Computed values

TS of the protolysis Hf(CH3O)2(NH2)2(g) + NH3(g) → Hf(CH3O)(NH2)3(g) + CH3OH(g), singlet-state reaction | ωB97X-D3(BJ) | H-O distance (forming bond): 1.15 Å | H-O Mayer bond order (forming bond): 0.54
gas-phase reaction MoOCl4 + Si(OOH)(OSiH3)3 → Mo(OOSi(OSiH3)3)(OH)Cl4, second reactant: a molecular model of a hydroperoxide; surface modeled: silica | ωB97X-D3(BJ) (remark: the new group bends back onto the metal, which a surface may not allow) | H-O distance (broken bond, in the product): 3.44 Å | Mo-O Mayer bond order (new bond in the product): 0.95